Simulation summary

1. La6IrO12 (space group R-3), under uniaxial strain of +2.4% in the [0001] direction: MACE-MPA-0+D3(BJ) (machine-learned potential) lowest optical phonon at the zone centre (negative if imaginary) 83.66 cm⁻¹
2. TiCu2Ga (space group F-43m): DFT (PBEsol) energy relative to the Fm-3m structure 53.77 meV/atom, Poisson's ratio (Hill average) 0.360
3. ZrNbN2 (space group Pmma): SevenNet-0 (machine-learned potential) lowest optical phonon at the zone centre (negative if imaginary) 93.03 cm⁻¹
4. SrZn2AlGe (space group I4mm): HSE06 hybrid DFT (remark: without LO-TO splitting) highest zone-center phonon 321 cm-1
5. Al5P3Sb2 (space group R3m), cell parameters taken from Ga5P3Sb2: HSE06 hybrid DFT calculated band gap 0.77 eV
6. TiAl7 (space group Fm-3m): DFT (PBEsol) bulk modulus 95 GPa
7. Sc2In2YN5 (space group C2/m): PET-OMat-S (machine-learned potential) (remark: without LO-TO splitting) highest zone-center phonon 555 cm-1
8. Nb5Zn (space group P-62m), cell parameters taken from Zr5Zn: r2SCAN meta-GGA mean distance to the nearest neighbour 3.097 Å, mean distance from the Nb site to its 12 nearest neighbours 3.134 Å